We ran r²SCAN+rVV10 on rhombohedral SnSbSe (R-3m, rhombohedral) and found that its volume per atom is 29.8 Å3/atom.
We ran r²SCAN+U+rVV10 on trigonal VInKCl6 (P-31c, trigonal) and found that its volume per atom is 27.4 Å3/atom.